Relaxed structures from a DFT study of H2O2 adsorbed on Rh(111) precovered with 1.3 hfac per nm²

They can include metastable forms and reference structures, such as a clean host or a free molecule. Learned potentials proposed many of the starting structures, and made any amorphous part.

A slab (C10F12H4O6Rh100), relaxed in rev-vdW-DF2 with the first 50 atoms held:
132
Lattice="13.4753 0 0 -6.7377 11.67 0 0 0 25" pbc="T T F"
Rh 0 1.556 6
Rh 2.695 1.556 6
Rh 5.39 1.556 6
Rh 8.085 1.556 6
Rh 10.78 1.556 6
Rh -1.347 3.89 6
Rh 1.348 3.89 6
Rh 4.043 3.89 6
Rh 6.738 3.89 6
Rh 9.433 3.89 6
Rh -2.695 6.224 6
Rh 0 6.224 6
Rh 2.695 6.224 6
Rh 5.39 6.224 6
Rh 8.085 6.224 6
Rh -4.043 8.558 6
Rh -1.347 8.558 6
Rh 1.348 8.558 6
Rh 4.043 8.558 6
Rh 6.738 8.558 6
Rh -5.39 10.892 6
Rh -2.695 10.892 6
Rh 0 10.892 6
Rh 2.695 10.892 6
Rh 5.39 10.892 6
Rh 1.348 0.778 8.2
Rh 4.043 0.778 8.2
Rh 6.738 0.778 8.2
Rh 9.433 0.778 8.2
Rh 12.128 0.778 8.2
Rh 0 3.112 8.2
Rh 2.695 3.112 8.2
Rh 5.39 3.112 8.2
Rh 8.085 3.112 8.2
Rh 10.78 3.112 8.2
Rh -1.347 5.446 8.2
Rh 1.348 5.446 8.2
Rh 4.043 5.446 8.2
Rh 6.738 5.446 8.2
Rh 9.433 5.446 8.2
Rh -2.695 7.78 8.2
Rh 0 7.78 8.2
Rh 2.695 7.78 8.2
Rh 5.39 7.78 8.2
Rh 8.085 7.78 8.2
Rh -4.043 10.114 8.2
Rh -1.347 10.114 8.2
Rh 1.348 10.114 8.2
Rh 4.043 10.114 8.2
Rh 6.738 10.114 8.2
Rh 5.391 4.664 10.345
Rh -4.037 7.004 10.347
Rh 4.036 7.003 10.35
Rh 6.738 7.007 10.346
Rh 1.34 11.664 10.349
Rh -0.002 0.004 10.352
Rh 2.707 0.002 10.376
Rh -1.341 2.346 10.375
Rh 1.372 2.318 10.389
Rh 4.044 2.322 10.362
Rh 6.732 2.326 10.354
Rh 9.429 2.335 10.352
Rh -2.686 4.665 10.371
Rh 0.009 4.673 10.39
Rh 2.709 4.652 10.386
Rh 8.059 4.654 10.396
Rh -1.346 7.007 10.367
Rh 1.33 6.989 10.367
Rh -5.378 9.344 10.355
Rh -2.671 9.335 10.423
Rh -0.004 9.329 10.364
Rh 2.688 9.331 10.351
Rh 5.385 9.342 10.353
Rh -1.354 11.643 10.402
Rh 4.011 11.659 10.394
Rh -0.006 1.547 12.519
Rh 8.116 1.602 12.51
Rh 10.784 1.564 12.524
Rh 1.365 3.89 12.515
Rh 9.418 3.9 12.525
Rh 4.046 3.98 12.549
Rh -2.739 6.226 12.504
Rh 2.703 6.246 12.516
Rh 8.075 6.248 12.519
Rh 5.399 6.284 12.508
Rh 1.387 8.537 12.55
Rh -4.067 8.551 12.524
Rh 4.066 8.567 12.514
Rh 6.742 8.573 12.519
Rh -5.427 10.887 12.517
Rh 5.375 10.896 12.521
Rh 0.019 10.96 12.54
Rh 5.42 1.563 12.552
Rh -1.357 3.872 12.6
Rh 6.715 3.92 12.599
Rh 0.007 6.231 12.567
Rh -2.694 10.899 12.577
Rh 2.677 10.903 12.606
Rh 2.705 1.575 12.763
Rh -1.336 8.543 12.757
O 5.289 3.647 14.243
O 1.253 10.601 14.254
C 5.089 2.28 14.472
C 1.04 9.237 14.47
O -0.356 6.495 14.603
O -2.994 11.211 14.567
C 3.632 1.986 14.675
O -1.079 4.002 14.704
C -0.42 8.953 14.67
C 3.072 0.666 14.755
C -1.017 7.652 14.758
H -0.944 4.998 14.892
H -0.985 9.774 15.13
H 3.073 2.789 15.171
F 7.327 2.114 15.339
F -2.993 6.425 15.316
F -5.608 11.054 15.335
F 3.252 9.177 15.398
C 6.024 1.834 15.609
O 11.226 3.665 15.555
C 1.979 8.744 15.585
C 1.86 0.475 15.679
F 1.021 1.544 15.69
F 2.016 7.401 15.69
C -2.237 7.503 15.675
F -3.04 8.581 15.69
F 5.935 0.519 15.882
H 11.544 2.808 15.91
F 5.708 2.505 16.748
F 1.567 9.234 16.784
F 2.286 0.284 16.948
F -1.817 7.278 16.943

A slab (C10F12H4O6Rh100), relaxed in rev-vdW-DF2 with the first 50 atoms held:
132
Lattice="13.4753 0 0 -6.7377 11.67 0 0 0 25" pbc="T T F"
Rh 0 1.556 6
Rh 2.695 1.556 6
Rh 5.39 1.556 6
Rh 8.085 1.556 6
Rh 10.78 1.556 6
Rh -1.347 3.89 6
Rh 1.348 3.89 6
Rh 4.043 3.89 6
Rh 6.738 3.89 6
Rh 9.433 3.89 6
Rh -2.695 6.224 6
Rh 0 6.224 6
Rh 2.695 6.224 6
Rh 5.39 6.224 6
Rh 8.085 6.224 6
Rh -4.043 8.558 6
Rh -1.347 8.558 6
Rh 1.348 8.558 6
Rh 4.043 8.558 6
Rh 6.738 8.558 6
Rh -5.39 10.892 6
Rh -2.695 10.892 6
Rh 0 10.892 6
Rh 2.695 10.892 6
Rh 5.39 10.892 6
Rh 1.348 0.778 8.2
Rh 4.043 0.778 8.2
Rh 6.738 0.778 8.2
Rh 9.433 0.778 8.2
Rh 12.128 0.778 8.2
Rh 0 3.112 8.2
Rh 2.695 3.112 8.2
Rh 5.39 3.112 8.2
Rh 8.085 3.112 8.2
Rh 10.78 3.112 8.2
Rh -1.347 5.446 8.2
Rh 1.348 5.446 8.2
Rh 4.043 5.446 8.2
Rh 6.738 5.446 8.2
Rh 9.433 5.446 8.2
Rh -2.695 7.78 8.2
Rh 0 7.78 8.2
Rh 2.695 7.78 8.2
Rh 5.39 7.78 8.2
Rh 8.085 7.78 8.2
Rh -4.043 10.114 8.2
Rh -1.347 10.114 8.2
Rh 1.348 10.114 8.2
Rh 4.043 10.114 8.2
Rh 6.738 10.114 8.2
Rh 8.093 0.01 10.348
Rh 1.345 2.336 10.348
Rh 8.08 4.668 10.349
Rh 1.343 7.001 10.332
Rh -2.702 9.324 10.345
Rh -0.004 9.332 10.346
Rh 2.701 9.342 10.345
Rh -4.051 11.661 10.348
Rh 5.387 0.003 10.352
Rh -1.332 2.343 10.422
Rh 4.015 2.318 10.393
Rh 9.444 2.346 10.379
Rh 6.73 2.35 10.378
Rh 5.388 4.647 10.418
Rh -2.689 4.665 10.359
Rh 0.001 4.657 10.427
Rh 2.701 4.671 10.353
Rh -1.346 6.978 10.397
Rh 4.033 6.991 10.386
Rh 6.74 7.001 10.398
Rh 9.438 6.986 10.36
Rh 5.395 9.339 10.364
Rh 8.067 9.317 10.372
Rh 4.072 11.668 10.39
Rh 6.736 11.667 10.364
Rh 5.381 1.529 12.523
Rh 8.07 1.504 12.514
Rh 10.786 1.544 12.526
Rh 5.371 6.222 12.521
Rh 8.077 6.254 12.527
Rh -4.018 8.56 12.514
Rh -1.356 8.579 12.52
Rh 1.342 8.629 12.496
Rh 4.025 8.575 12.507
Rh -5.355 10.849 12.549
Rh -2.669 10.881 12.512
Rh -0.003 10.893 12.519
Rh 2.689 10.904 12.519
Rh 2.677 1.499 12.565
Rh 0.005 1.615 12.552
Rh 9.387 3.838 12.598
Rh -1.349 3.914 12.614
Rh 1.395 3.913 12.555
Rh 4.04 3.892 12.581
Rh 6.734 3.869 12.615
Rh -2.66 6.241 12.615
Rh 0.033 6.289 12.561
Rh 2.689 6.302 12.566
Rh 6.74 8.552 12.587
Rh 5.401 10.895 12.752
O 1.231 1.236 14.234
O 2.76 3.728 14.212
O 1.324 6.467 14.2
C 9.427 5.092 14.419
C -5.717 11.552 14.471
C 8.681 3.825 14.597
O 7.347 3.905 14.565
O -1.671 4.465 14.563
C -2.612 5.409 14.618
H 8.753 5.956 14.621
O 6.382 8.819 14.572
H 2.882 4.559 14.716
C 6.301 11.267 14.678
H 1.14 5.702 14.784
C 5.733 9.953 14.766
H 12.486 0.405 15.174
F 3.763 8.699 15.307
F 8.363 1.624 15.44
F 10.423 2.336 15.433
F -3.493 11.463 15.37
C 9.137 2.73 15.581
C -4.777 11.084 15.596
C -2.338 6.44 15.726
F -1.093 6.954 15.658
F -3.218 7.47 15.694
C 4.502 9.78 15.672
F 3.684 10.858 15.67
F -4.789 9.75 15.765
F 8.991 3.173 16.848
F -5.156 11.65 16.771
F -2.462 5.841 16.938
F 4.907 9.575 16.944

A slab (C10F12H4O6Rh100), relaxed in rev-vdW-DF2 with the first 50 atoms held:
132
Lattice="13.4753 0 0 -6.7377 11.67 0 0 0 25" pbc="T T F"
Rh 0 1.556 6
Rh 2.695 1.556 6
Rh 5.39 1.556 6
Rh 8.085 1.556 6
Rh 10.78 1.556 6
Rh -1.347 3.89 6
Rh 1.348 3.89 6
Rh 4.043 3.89 6
Rh 6.738 3.89 6
Rh 9.433 3.89 6
Rh -2.695 6.224 6
Rh 0 6.224 6
Rh 2.695 6.224 6
Rh 5.39 6.224 6
Rh 8.085 6.224 6
Rh -4.043 8.558 6
Rh -1.347 8.558 6
Rh 1.348 8.558 6
Rh 4.043 8.558 6
Rh 6.738 8.558 6
Rh -5.39 10.892 6
Rh -2.695 10.892 6
Rh 0 10.892 6
Rh 2.695 10.892 6
Rh 5.39 10.892 6
Rh 1.348 0.778 8.2
Rh 4.043 0.778 8.2
Rh 6.738 0.778 8.2
Rh 9.433 0.778 8.2
Rh 12.128 0.778 8.2
Rh 0 3.112 8.2
Rh 2.695 3.112 8.2
Rh 5.39 3.112 8.2
Rh 8.085 3.112 8.2
Rh 10.78 3.112 8.2
Rh -1.347 5.446 8.2
Rh 1.348 5.446 8.2
Rh 4.043 5.446 8.2
Rh 6.738 5.446 8.2
Rh 9.433 5.446 8.2
Rh -2.695 7.78 8.2
Rh 0 7.78 8.2
Rh 2.695 7.78 8.2
Rh 5.39 7.78 8.2
Rh 8.085 7.78 8.2
Rh -4.043 10.114 8.2
Rh -1.347 10.114 8.2
Rh 1.348 10.114 8.2
Rh 4.043 10.114 8.2
Rh 6.738 10.114 8.2
Rh 6.733 2.335 10.344
Rh 9.44 2.339 10.344
Rh 2.692 4.663 10.35
Rh 1.35 11.665 10.343
Rh 0 0.002 10.354
Rh 2.704 0.01 10.381
Rh 5.394 0.002 10.423
Rh -1.34 2.349 10.374
Rh 1.361 2.329 10.371
Rh 4.04 2.329 10.359
Rh -2.682 4.673 10.367
Rh 0.004 4.682 10.391
Rh 5.379 4.663 10.366
Rh 8.063 4.658 10.396
Rh -4.037 7.01 10.352
Rh -1.347 7.017 10.368
Rh 1.33 6.992 10.373
Rh 4.036 6.997 10.354
Rh 6.735 7.001 10.353
Rh -5.378 9.344 10.357
Rh -0.002 9.334 10.361
Rh 2.691 9.329 10.353
Rh 5.387 9.336 10.354
Rh -2.668 9.357 10.436
Rh 4.018 11.657 10.393
Rh -0.007 1.543 12.517
Rh 5.469 1.562 12.512
Rh 8.146 1.593 12.496
Rh 10.79 1.559 12.521
Rh 1.348 3.896 12.501
Rh 9.445 3.9 12.523
Rh -2.735 6.231 12.502
Rh 2.714 6.222 12.518
Rh 5.397 6.247 12.52
Rh 8.074 6.233 12.524
Rh -4.061 8.562 12.529
Rh 4.073 8.552 12.516
Rh 6.745 8.558 12.524
Rh -5.425 10.875 12.522
Rh 0.037 10.948 12.532
Rh 5.383 10.886 12.522
Rh -1.355 3.876 12.601
Rh 4.036 3.928 12.6
Rh 6.749 3.879 12.586
Rh 0.006 6.237 12.575
Rh 1.394 8.532 12.556
Rh -2.678 10.93 12.604
Rh 2.695 10.894 12.603
Rh 2.659 1.577 12.702
Rh -1.335 8.557 12.756
O 1.254 10.608 14.247
O 5.725 2.661 14.294
O 4.146 0.012 14.546
C 4.494 3.214 14.525
C 1.04 9.245 14.471
O -0.382 6.51 14.608
C 3.175 0.907 14.7
C 3.297 2.352 14.655
O -1.107 4.014 14.713
C -0.42 8.97 14.669
C -1.031 7.675 14.757
H -0.967 5.011 14.893
H 2.464 2.878 15.13
H -0.976 9.798 15.129
F -5.13 10.825 15.244
F -3.026 6.484 15.329
F 5.557 5.191 15.392
F 3.256 9.151 15.391
O 11.171 3.708 15.54
C 2.045 0.39 15.612
F 0.958 1.207 15.647
C 4.569 4.294 15.617
C 1.97 8.762 15.596
F 3.405 4.977 15.735
F 1.965 7.425 15.743
C -2.255 7.554 15.672
F -3.041 8.648 15.666
H 11.449 2.833 15.886
F 4.822 3.718 16.819
F 1.579 9.305 16.78
F 2.505 0.281 16.878
F -1.844 7.346 16.945
